Computed values

Within HSE, MgScBi (P4/nmm) (remark: doubtful: it includes the strain energy of another functional's geometry) is found to have a formation energy from the elements of -0.48 eV per atom.
LaCo2 (Fd-3m) (FM) was studied in LDA (remark: doubtful: it includes the strain energy of another functional's geometry), where its formation energy from the elements equals -0.10 eV per atom.
Within GGA-PBEsol, BaYLiS3 (P21/m) is found to have a formation energy from the elements of -2.00 eV per atom.
Within GGA-PBEsol, Zr2WNb2C5 (R-3m) is found to have a formation energy from the elements of -0.63 eV per atom.
MgCd7Te8 (I-42m) was studied in PET-OMAD-S (machine-learned potential), where its formation energy from the elements equals -0.43 eV per atom.
Within GGA-PBEsol, C24H14N2O2Te2 (P21/c) (remark: doubtful: it includes the strain energy of another functional's geometry) is found to have a formation energy from the elements of 0.02 eV per atom.
Within GGA-PBEsol, GdY3Ti4O12 (Pm) (remark: not the ground state) is found to have a formation energy from the elements of -3.31 eV per atom.
AgCa2GaS4 (Pmn21) was studied in r²SCAN, where its formation energy from the elements equals -1.39 eV per atom.
Within MACE-MPA-0 (machine-learned potential), Sn2CdS3 (Cmmm) (Amm2 order) is found to have a formation energy from the elements of -0.42 eV per atom.
Within HSE, Ba4Sn2As5 (P2/m) (remark: doubtful: it includes the strain energy of another functional's geometry) is found to have a formation energy from the elements of -0.78 eV per atom.
Y2Pt6B (Fm-3m) was studied in SCAN (remark: doubtful: it includes the strain energy of another functional's geometry), where its formation energy from the elements equals -1.10 eV per atom.
MgCd3Se3Te (Pmm2) was studied in r²SCAN, where its formation energy from the elements equals -0.74 eV per atom.